Calculations on a CuInP2S6-type monolayer of CuLaP2Se6 (uniform polarization reversal at fixed lattice, starting with the dipole pointing up, s is the path length over all atoms) with r²SCAN+rVV10 (remark: not checked against measurements) yield a z_cation − z_mid at s = 0.27 Å of 1.01 Å, a z_cation − z_mid at s = 0.55 Å of 0.78 Å, a z_cation − z_mid at s = 0.86 Å of 0.54 Å, a z_cation − z_mid at s = 1.18 Å of 0.32 Å, a z_cation − z_mid at s = 1.46 Å of 0.15 Å and a z_cation − z_mid at s = 1.74 Å of 0.00 Å.